Formula & Symmetry & System & Theory & Remark & Highest zone-center phonon [cm⁻¹] \\
\hline
Sr$_{2}$TiSnO$_{6}$ & I4/m & uniaxial [100] strain of +1.6%, laterally clamped & DFT-PBEsol & without LO-TO splitting & 770 \\
CsCl-type CaTl & Pm-3m & under +1.12% shear between [001] and [110] & DFT (LDA) & without LO-TO splitting & 143 \\